Computed values

Crystal	Symmetry	Theory	Net magnetic moment [μB per atom]
LaTeCl	P4/nmm	HSE06+D3	0.00
Ca₄BiI₅	C2/m	HSE06	0.00